First-principles data

crystal & symmetry & case & method & result & experimental value \\
\hline
trichromium dicarbide & Cmcm & - & r2SCAN meta-GGA & crystal density 6.54 g/cm³; formation energy with respect to competing phases 27 meV atom⁻¹; cohesive energy per atom 5.12 eV/atom; D(E$_{F}$) 0.40 per eV per atom & Cr3C2 (Pnma): cohesive energy 5.59 eV per atom (from measured formation heat and elemental cohesive energies); Cr3C2 (orthorhombic, Pnma): density 6.68 g/cm³ (theoretical density) \\
PbSb2O6-type manganese(II) antimonate & - & - & r2SCAN meta-GGA & crystal density 5.99 g/cm³; formation energy with respect to competing phases 42 meV atom⁻¹; cohesive energy per atom 4.47 eV/atom & - \\
Nd$_{5}$Ir$_{3}$ & I4/mcm & - & r2SCAN meta-GGA & crystal density 10.74 g/cm³; formation energy with respect to competing phases 92 meV atom⁻¹; D(E$_{F}$) 0.80 per eV per atom & - \\
double perovskite Tb$_{2}$NiMnO$_{6}$ & - & - & r²SCAN+U & crystal density 8.03 g/cm³; formation energy with respect to competing phases -49 meV atom⁻¹ & - \\
Hg$_{4}$Cd$_{6}$SnSe$_{12}$ & P$\bar{4}$2m & - & r²SCAN+rVV10 & crystal density 6.40 g/cm³; formation energy with respect to competing phases 16 meV atom⁻¹; cohesive energy per atom 2.55 eV/atom & - \\
TeO3 & R-3c & - & r²SCAN+rVV10 & crystal density 6.45 g/cm³; formation energy with respect to competing phases -79 meV atom⁻¹; cohesive energy per atom 3.77 eV/atom & density 5.1 g/cm³ \\
NdB & Cmcm & - & vdW-DF3-opt2 & crystal density 6.42 g/cm³; formation energy with respect to competing phases 40 meV atom⁻¹; D(E$_{F}$) 0.73 per eV per atom & - \\
CdI2-type rhodium ditelluride & - & - & rev-vdW-DF2 & crystal density 8.20 g/cm³; formation energy with respect to competing phases 27 meV atom⁻¹; D(E$_{F}$) 0.56 per eV per atom & density 8.26 g/cm³ (X-ray density) \\
Ag$_{4}$Cd$_{8}$Pb & I4/mmm & - & r2SCAN meta-GGA & crystal density 9.36 g/cm³; formation energy with respect to competing phases 14 meV atom⁻¹; cohesive energy per atom 1.80 eV/atom; D(E$_{F}$) 0.20 per eV per atom & - \\
Ru$_{5}$ZnSn$_{4}$ & P4/mmm & - & r2SCAN meta-GGA & crystal density 10.96 g/cm³; formation energy with respect to competing phases 72 meV atom⁻¹; cohesive energy per atom 4.66 eV/atom; D(E$_{F}$) 0.31 per eV per atom & - \\
TaPt$_{6}$Zn & P4/mmm & - & DFT (PBEsol) & crystal density 19.67 g/cm³; formation energy with respect to competing phases -48 meV atom⁻¹; D(E$_{F}$) 0.51 per eV per atom & - \\
SrMg$_{2}$Pd & Cmcm & - & r2SCAN meta-GGA & crystal density 3.97 g/cm³; formation energy with respect to competing phases -16 meV atom⁻¹; cohesive energy per atom 2.78 eV/atom; D(E$_{F}$) 0.60 per eV per atom & - \\
Eu$_{2}$PdGe & Amm2 & - & r²SCAN+rVV10 & crystal density 7.86 g/cm³; formation energy with respect to competing phases 49 meV atom⁻¹; cohesive energy per atom 4.07 eV/atom; D(E$_{F}$) 0.80 per eV per atom & - \\
LaRhPdGe$_{2}$ & I$\bar{4}$m2 & - & r2SCAN meta-GGA & crystal density 8.58 g/cm³; formation energy with respect to competing phases 53 meV atom⁻¹; cohesive energy per atom 5.11 eV/atom; D(E$_{F}$) 0.84 per eV per atom & - \\
YSc$_{2}$Sb & Cmcm & - & DFT (PBEsol) & crystal density 5.07 g/cm³; formation energy with respect to competing phases 17 meV atom⁻¹; D(E$_{F}$) 1.36 per eV per atom & - \\
Bi$_{16}$PdGe$_{16}$Te$_{47}$ & P1 & - & r²SCAN+rVV10 & crystal density 6.52 g/cm³; formation energy with respect to competing phases 23 meV atom⁻¹; cohesive energy per atom 3.02 eV/atom & - \\
TiGe$_{64}$ & P$\bar{4}$3m & - & r2SCAN meta-GGA & crystal density 5.27 g/cm³; formation energy with respect to competing phases 51 meV atom⁻¹; cohesive energy per atom 3.86 eV/atom; D(E$_{F}$) 0.10 per eV per atom & - \\
KAg2AsSe4 & I222 & - & r²SCAN+rVV10 & crystal density 5.11 g/cm³; formation energy with respect to competing phases 15 meV atom⁻¹; cohesive energy per atom 3.03 eV/atom & - \\
Sc$_{3}$Mg$_{3}$In$_{2}$ & Pm & - & r2SCAN meta-GGA & crystal density 4.09 g/cm³; formation energy with respect to competing phases 25 meV atom⁻¹; cohesive energy per atom 3.06 eV/atom; D(E$_{F}$) 0.61 per eV per atom & - \\
Y$_{2}$SbS & Pnma & - & DFT (PBEsol) & crystal density 5.45 g/cm³; formation energy with respect to competing phases 26 meV atom⁻¹; D(E$_{F}$) 0.35 per eV per atom & - \\
MnHfBr$_{6}$ & P$\bar{3}$1c & - & r²SCAN+rVV10 & crystal density 5.01 g/cm³; formation energy with respect to competing phases -14 meV atom⁻¹; cohesive energy per atom 3.83 eV/atom & - \\
MgNi$_{2}$O$_{4}$ & I4$_{1}$/amd & - & r²SCAN+U+rVV10 & crystal density 4.94 g/cm³; formation energy with respect to competing phases 44 meV atom⁻¹ & - \\
Sc$_{8}$Al$_{24}$(CN)N$_{31}$ & P1 & nonmagnetic calculation & r2SCAN meta-GGA & crystal density 3.30 g/cm³; cohesive energy per atom 5.80 eV/atom & - \\
Ti$_{16}$Ge$_{2}$Si$_{14}$B & P1 & nonmagnetic calculation & r2SCAN meta-GGA & crystal density 4.52 g/cm³; cohesive energy per atom 5.38 eV/atom; D(E$_{F}$) 0.311 per eV per atom & - \\